{"formula": "NaCu4S4", "sg": "P-3m1", "xc": "GGA-PBE", "formation energy [eV per atom]": -0.38}
{"formula": "ZnBa2", "sg": "I4/mmm", "xc": "r²SCAN", "formation energy [eV per atom]": -0.15}
{"formula": "PrNb6Sn6", "sg": "P6/mmm", "xc": "r²SCAN", "formation energy [eV per atom]": -0.36}
{"formula": "V2Zr3As3", "sg": "P4/nmm", "xc": "r²SCAN+rVV10", "formation energy [eV per atom]": -1.06}
{"formula": "BiIO6", "sg": "R3", "xc": "optB86b-vdW", "formation energy [eV per atom]": -0.39}
{"formula": "Hf2ScPo3Te3", "sg": "P-31m", "xc": "r²SCAN+rVV10", "formation energy [eV per atom]": -0.90}
{"formula": "Al3AuLa", "sg": "I4mm", "xc": "GGA-PBE", "formation energy [eV per atom]": -0.67}
{"formula": "Pt5CaCsSb2", "sg": "P4/mmm", "xc": "r²SCAN+rVV10", "formation energy [eV per atom]": -0.61}